A15 Nb3Ge [Pm-3n] by DFT-r2SCAN → density 8.57 g/cm³, states at Fermi level 1.34 per eV per atom [experiment: density = 8.47 g/cm³ (β-W type, X-ray density)]
Cu2SiSe3 [Cc] by r²SCAN, of the electrons alone → refractive index 3.213, birefringence 0.243